Compound & Space group & Case & Theory & Remark & Density of electronic states g(E) within roughly 0.4 eV on either side of the Fermi level [states/eV per atom] \\
\hline
SnTiNb2S8 & C2 & - & r2SCAN+SOC & - & 0.435 \\
Ru4Al3B2 & P4/mmm & Ge incorporated on the Al sublattice (next to 2 Al, 4 B and 8 Ru), substitution level 1/12 & MS-PBEl & - & 0.243 \\
Ti4ZnN3 & P6_3/mmc & Al incorporated on the Zn sublattice, x_Al = 12.5% & r2SCAN-L & - & 0.458 \\
PtCu3 & Pm-3m & Ni incorporated on the Pt sublattice, substitution level 1/8 & HSE12s & - & 0.246 \\
Ca3Pd7Ag2 & C2/m & neutral Pd vacancy (7-fold site), 36-atom supercell & rev-vdW-DF2 & - & 0.465 \\
CaIn2SnTe4 & P2/m & neutral Ca self-interstitial, 32-atom supercell & r2SCAN & - & 0.345 \\
SrIrZn2 & R3m & Pt substituting for Ir, 1 in 8 & PBEsol & doubtful & 0.453 \\
Ti2NbSn & Fm-3m & Al incorporated on the Sn sublattice, substitution level 1/8 & r2SCAN & - & 0.752 \\